With PBEsol, we obtain for trigonal Ga₂Hf₄CN (P-3m1) an electron-phonon resistivity at 300 K of 27.3 μΩ·cm.